Calculated properties

* C3H5NSe2 [P-1, #2]: r²SCAN+D3(BJ) (remark: doubtful) average electron effective mass 2.94 m_0
* Na2Se [Pn-3m, #224]: AM05 average electron effective mass 0.31 m_0
* K5AgO2Se [P4/mmm], +1% uniaxial strain along [001]: DFT (PBEsol) average electron effective mass 0.53 m_0
* C14H4Se12 [P-1, #2]: r²SCAN+D3(BJ)-ATM average electron effective mass 2.28 m_0
* WMo3Se8 [P-6m2], -3% biaxial strain in the (0001) plane: MGGAC average electron effective mass 0.50 m_0
* BaZn2O3 [Immm]: HLE16 average electron effective mass 0.38 m_0
* ordered Sr3As1.5P0.5 [Cm, #8]: r2SCAN meta-GGA average electron effective mass 0.44 m_0
* SrBa2As2 [P-3m1]: EV93 average electron effective mass 0.47 m_0
* Au2C2N2SeS [Pm]: HSE06 hybrid DFT average electron effective mass 1.09 m_0
* PbLaPSe [R3m, #160]: PBEsol+D3(BJ) average electron effective mass 0.57 m_0
* CsRbPdGe2 [P-6m2]: HISS+SOC average electron effective mass 0.37 m_0
* CaInAlSe4 [I-4, #82], -2% isotropic strain within the (100) plane: OFR2 average electron effective mass 0.29 m_0
* NaBrF6 [R-3m, #166]: HSE06 hybrid DFT (remark: doubtful) average electron effective mass 1.89 m_0
* HfPt2Se6 [C2/m, #12]: r²SCAN+rVV10 average electron effective mass 0.61 m_0
* LiZn2AlSe4 [I-4, #82], fixed LiCd2AlSe4 cell: DFT (PBEsol) average electron effective mass 0.15 m_0
* Pb3MgS4 [P4/mmm, #123], +3% isotropic strain within the (001) plane: r2SCAN meta-GGA average electron effective mass 0.19 m_0